DFT results

Compound	Symmetry	Case	Theory	Calculated direct band gap [eV]
MoSeTe	P3̄m1	two-dimensional crystal, 2 layers thick	HSE06@PBE	1.767